When orthorhombic Sr₃Cu₄Ge₄ in Immm is calculated with DFT (r2SCAN), the ρph(300 K) along the best-conducting direction (r2SCAN) is 24.16 micro-ohm cm, the r2SCAN electrical resistivity anisotropy ratio (max/min) is 1.84, the r2SCAN electron-phonon resistivity at 77 K in the Ziman approximation is 5.96 micro-ohm cm, the phonon-limited temperature coefficient of resistivity α (r2SCAN, 300 K) is 0.351 % per K, the τ_Drude (300 K, r2SCAN) is 10.0 fs and the plasma energy ħω_p (r2SCAN) is 3.93 eV.
We ran DFT (r2SCAN) on Ti4SiN2 in Cmcm and found that its ρph(300 K) along the best-conducting direction (r2SCAN) is 28.87 micro-ohm cm.